First-principles data

Formula	Space group	Theory	V/N [Å^3/atom]
Nb2W	I4/mmm	DFT-LDA	16.4
Ni3In2Sn	R32	r²SCAN+rVV10	17.0